Calculated properties

| crystal | symmetry | experiment | functional | remark | heat of formation [eV/atom] |
|---|---|---|---|---|---|
| LaInPb | I41md | - | r²SCAN+rVV10 | - | -0.5 |
| Al2NP | R3m | - | PBEsol | - | -0.7 |
| Ga6P5As | P3m1 | - | MACE-MPA-0 (machine-learned potential) | - | -0.4 |
| NiBi4 | P4/nbm | - | MACE-MPA-0 (machine-learned potential) | - | 0.0 |
| RhCo | P3m1 | - | PBE | doubtful: it includes the strain energy of another functional's geometry | 0.1 |
| cadmium germanium arsenide | Aem2 | CdGeAs2 (I-42d): formation enthalpy -64.8 kJ/mol | r²SCAN | - | -0.1 |
| FeCoO2 | P3m1 | - | r²SCAN | doubtful: it includes the strain energy of another functional's geometry | -1.1 |
| TiVO4 | P-421m | - | PBEsol | - | -2.7 |
| Ca2ZnGe3H2 | Pm | - | PBE | - | -0.3 |
| HfZr3O8 | Pmmm | - | MACE-MPA-0 (machine-learned potential) | - | -3.5 |
| In6WO12 | R-3 | - | PBE | doubtful: it includes the strain energy of another functional's geometry | -1.6 |
| MgZnO2 | P-4m2 | - | r²SCAN | - | -2.2 |
| ordered Ga0.2Al0.8As | R3m | - | LDA | - | -0.5 |
| YScAl2N4 | R-3m | - | PBEsol | - | -1.5 |
| hafnium germanate | C2/m | - | PBEsol | - | -2.5 |
| TiSSe | P3m1 | - | PBE+D3(BJ) | - | -1.3 |
| copper indium telluride | R-3m | CuInTe2 (I-42d): formation enthalpy -107.1 kJ/mol | r²SCAN+SOC | - | -0.2 |
| Mn2B2C | Cmcm | - | PBE | - | 0.1 |
| In7P4As3 | Cm | - | PBE+D3(BJ) | doubtful: it includes the strain energy of another functional's geometry | -0.2 |
| AgPd2AuSb2 | P3m1 | - | MS2 | doubtful: it includes the strain energy of another functional's geometry | -0.2 |
| CaBGeP | P4/nmm | - | MACE-MPA-0 (machine-learned potential) | - | -0.3 |
| CoNiSi4 | R-3m | - | r²SCAN | - | -0.4 |
| Pb3SSe2 | I4/mmm | - | PBE | - | -0.6 |
| W2NbGeSi5 | I4mm | - | PET-MAD-S 1.6 (machine-learned potential) | - | -0.3 |
| Na6SbBi | P-6m2 | - | PBE | - | -0.4 |
| Cs2OsBr6 | Fm-3m | - | LDA | - | -1.3 |
| PtCd2 | Fm-3m | - | MS2 | - | -0.1 |
| TaSn2S6 | P-3m1 | - | LDA | doubtful: it includes the strain energy of another functional's geometry | -0.7 |
| TaWS2Se2 | P3m1 | - | PBE | doubtful: it includes the strain energy of another functional's geometry | -0.8 |
| SnMoS2Se2 | P-6m2 | - | PBE+D3(BJ) | - | -0.4 |
| ordered InAs0.25Sb0.75 | P3m1 | - | PET-OMat-S (machine-learned potential) | - | -0.1 |
| In3As2Sb | P3m1 | - | PBEsol | - | -0.1 |